With DFT-r2SCAN, we obtain for a (10-10)-oriented Hf2AlB6 surface in P6/mmm, No. 191 (slab thickness = 13.9 Å) an average nearest-neighbor distance of 1.974 Å, a distance between the top and bottom atomic planes of the slab of 12.45 Å and a smallest interatomic separation of 1.672 Å.
With DFT-PBEsol, we obtain for Nb3N2 in R-3c, No. 167 a lowest q = 0 optical phonon frequency ν_opt (minus sign if imaginary) of 170.8 cm^-1.
Calculations on a neutral Ge-site vacancy (site 1 of 2) in Y8Ge5Sn in I-4, No. 82 (28-atom simulation cell, with respect to the elemental phases) with DFT-r2SCAN yield an E_form of 3.45 eV.
Calculations on a neutral Se-site vacancy (site 1 of 7) in Zn8SSe7 in P3m1, No. 156 (48-atom supercell) with DFT-r2SCAN yield an avg. 1NN radial relaxation around the defect (+ outward, − inward) of -0.399 Å and a largest displacement magnitude among host-lattice atoms of 0.650 Å.
Calculations on Na substituting for K in K2LiAlH6 in Fm-3m (1 in 8) with DFT (LDA) (remark: doubtful: it includes the strain energy of another functional's geometry) yield a substitution energy of 0.52 eV.
Calculations on a neutral I-site vacancy in HfTeHI in R3m, No. 160 (28-atom supercell) with TASK yield a total spin moment per cell of 1 Bohr magnetons and a highest spin moment of any atom of 0.130 Bohr magnetons.
With r2SCAN+D3(BJ), we obtain for a 2D sheet of HfTiS4 in C2/m, No. 12 (3 layers thick) a conduction band minimum below the vacuum level of 5.76 eV.
Calculations on a (110)-oriented FePt4Pd surface in P4/mmm, No. 123 (slab thickness = 3.9 Å) with EAM (force field) yield a surface energy of 2.44 J m-2.